DFT results

MACE-MPA-0 (machine-learned potential) gives Li2MgBr4 [Cmmm] (+1.5% shear strain between [100] and [001]) (remark: without LO-TO splitting) a highest zone-center phonon frequency of 329 cm-1.
PBEsol predicts that In4As3Sb [R3m] (-1.5% biaxial strain in the (0001) plane) (remark: without LO-TO splitting) has a highest zone-center phonon frequency of 217 cm-1.
rVV10 predicts that solid hydrogen peroxide (HO) [P4_12_12, tetragonal] (biaxially strained by +0.8% in the (110) plane) (remark: without LO-TO splitting) has a highest zone-center phonon frequency of 3196 cm-1.
r²SCAN gives RbKLiRhH6 [P3m1] (remark: without LO-TO splitting) a highest zone-center phonon frequency of 1860 cm-1.
HSE03 gives In2Ga2N3As [Pmm2, orthorhombic] (remark: without LO-TO splitting) a highest zone-center phonon frequency of 568 cm-1.
HISS predicts that rock-salt InTe (uniaxially strained by -1% along [111]) (remark: without LO-TO splitting) has a highest zone-center phonon frequency of 77 cm-1.
BLYP predicts that Sr3MgO [Pm-3m, cubic] (remark: without LO-TO splitting) has a highest zone-center phonon frequency of 188 cm-1.
r²SCAN predicts that LaIrAs [I41md] (+1% biaxial strain in the (100) plane) (remark: without LO-TO splitting) has a highest zone-center phonon frequency of 235 cm-1.
MACE-MPA-0 (machine-learned potential) gives CsLuO2 [P6_3/mmc, hexagonal] (remark: without LO-TO splitting) a highest zone-center phonon frequency of 489 cm-1.
HSE06 predicts that InAuNiSn [P3m1, trigonal] (remark: without LO-TO splitting) has a highest zone-center phonon frequency of 229 cm-1.
r²SCAN predicts that Al7P2Bi3Sb2 [R3m, rhombohedral] (remark: without LO-TO splitting) has a highest zone-center phonon frequency of 426 cm-1.
r²SCAN predicts that AlGa2NAs2 [Imm2, orthorhombic] (remark: without LO-TO splitting) has a highest zone-center phonon frequency of 474 cm-1.
PBEsol predicts that Rb3AuBr2 [I4/mmm, tetragonal] (remark: without LO-TO splitting) has a highest zone-center phonon frequency of 86 cm-1.
HSE06 predicts that ZrCu2In [Fm-3m] (remark: without LO-TO splitting) has a highest zone-center phonon frequency of 194 cm-1.
PBEsol gives Ba4Hg [I4/m] (remark: without LO-TO splitting) a highest zone-center phonon frequency of 86 cm-1.
r²SCAN predicts that In6N3S2O [C2/m] (remark: without LO-TO splitting) has a highest zone-center phonon frequency of 360 cm-1.
r²SCAN predicts that La3O4I [P4/mmm, tetragonal] (in the unit cell of La3O4At) (remark: without LO-TO splitting) has a highest zone-center phonon frequency of 508 cm-1.
HSE12s predicts that HfPtCu2 [P4/mmm, tetragonal] (remark: without LO-TO splitting) has a highest zone-center phonon frequency of 173 cm-1.
PBEsol gives HfZr2CN2 [Imm2, orthorhombic] (remark: without LO-TO splitting) a highest zone-center phonon frequency of 596 cm-1.
LDA gives Sc3MgO [Pm-3m, cubic] (remark: without LO-TO splitting) a highest zone-center phonon frequency of 450 cm-1.
PBEsol predicts that BeAg2GeTe4 [I-42m] (on the lattice of BeAg2SnTe4) (remark: without LO-TO splitting) has a highest zone-center phonon frequency of 412 cm-1.
Stillinger-Weber (force field) gives Hg2Zn3S5 [R3m, rhombohedral] (remark: without LO-TO splitting) a highest zone-center phonon frequency of 454 cm-1.
r²SCAN predicts that AlBNP [Pmm2, orthorhombic] (biaxially strained by -1% in the (010) plane) (remark: without LO-TO splitting) has a highest zone-center phonon frequency of 809 cm-1.
PBEsol predicts that Zr3Sn [Cmcm, orthorhombic] (in the unit cell of Ti3Sn) (remark: without LO-TO splitting) has a highest zone-center phonon frequency of 283 cm-1.